HSE06 gives Zr3Pb (space group P63/mmc) a calculated energy gap of 0.00 eV. When Zr3Pb (A15, Pm-3n) is measured, the band gap is 0 eV (a metal, no gap).